Simulation summary

PBE+D3(BJ) predicts that ordered InSe0.5S0.5 in P6_3mc has a m_e* of 0.11 mₑ.
PW91 predicts that CaB2PtO6 in R-3 (+1% biaxial strain in the (10-10) plane) (remark: doubtful) has a m_e* of 2.79 mₑ.
PBE gives MnMg2S3 (manganese magnesium sulfide) in I-4m2 a m_e* of 2.18 mₑ.
LDA gives Sr2TiPbO6 (strontium titanium lead oxide) in Fm-3m a m_e* of 0.37 mₑ.
PBEsol predicts that MgSiO3 in C2/m (+1.5% uniaxial strain along [010]) has a m_e* of 0.42 mₑ.
PBE predicts that GeTeO4 in Cmmm has a m_e* of 0.97 mₑ.
LDA gives CaZn3S4 (calcium zinc sulfide) in P3m1 a m_e* of 0.19 mₑ.
PBE gives SiO2 in Fddd (+1% uniaxial strain along [100]) a m_e* of 0.55 mₑ. Measurements on SiO2 (amorphous) find an electron mass of 0.5 m_e (film, tunnelling effective mass, thermally grown thin oxide, Fowler-Nordheim tunnelling).